Computed values

r2SCAN+U predicts that Sr₃Mn₂NbO₉ [P3̄m1, trigonal] (remark: without LO-TO splitting) has a highest optical phonon frequency at Γ of 843 cm^-1.